Simulation summary

crystal; space group; method; result
tetragonal La2AgAu3Zn4; #115; DFT-r2SCAN; "unscreened plasma energy of free electrons 4.65 eV; least unscreened plasma energy over polarisations 3.30 eV; lowest plasmon 10.80 eV; plasmonic quality −ε1/ε2 at 633 nm 0.75; sunlight absorbed by an opaque piece 30 %; daylight through a 10 nm film 37 %"
tetragonal Ti8AgZn3; #123; DFT-r2SCAN; "unscreened plasma energy of free electrons 3.07 eV; least unscreened plasma energy over polarisations 2.41 eV; lowest plasmon 15.12 eV; sunlight absorbed by an opaque piece 42 %; daylight through a 10 nm film 17 %; width of hyperbolic range 0.00 eV"
tetragonal TiAl2; #141; DFT-r2SCAN; "unscreened plasma energy of free electrons 3.40 eV; least unscreened plasma energy over polarisations 2.70 eV; lowest plasmon 16.69 eV; sunlight absorbed by an opaque piece 43 %; daylight through a 10 nm film 23 %; width of hyperbolic range 0.00 eV"
monoclinic Y6C2PS3; #12; DFT-r2SCAN; "unscreened plasma energy of free electrons 3.20 eV; least unscreened plasma energy over polarisations 2.99 eV; lowest plasmon 1.11 eV; width of clear window above plasmon 0.43 eV; sunlight absorbed by an opaque piece 67 %; daylight through a 10 nm film 52 %"
BaPdSb2; Cmcm; r2SCAN+rVV10; "unscreened plasma energy of free electrons 3.59 eV; least unscreened plasma energy over polarisations 2.09 eV; lowest plasmon 11.40 eV; plasmonic quality −ε1/ε2 at 633 nm 0.10; sunlight absorbed by an opaque piece 46 %; daylight through a 10 nm film 39 %"
trigonal LaMgAg2In2; #164; DFT-r2SCAN; "unscreened plasma energy of free electrons 4.73 eV; least unscreened plasma energy over polarisations 4.27 eV; lowest plasmon 11.09 eV; sunlight absorbed by an opaque piece 40 %; daylight through a 10 nm film 29 %; width of hyperbolic range 0.00 eV"
orthorhombic RhGa2; #63; DFT-r2SCAN; "unscreened plasma energy of free electrons 4.20 eV; least unscreened plasma energy over polarisations 2.80 eV; lowest plasmon 16.67 eV; sunlight absorbed by an opaque piece 47 %; daylight through a 10 nm film 27 %; width of hyperbolic range 0.00 eV"
orthorhombic Sr2AgAu; #38; DFT-r2SCAN; "unscreened plasma energy of free electrons 4.26 eV; least unscreened plasma energy over polarisations 3.68 eV; plasmonic quality −ε1/ε2 at 633 nm 0.54; sunlight absorbed by an opaque piece 38 %; daylight through a 10 nm film 46 %; mean interband ε2 from 800 to 2500 nm 24"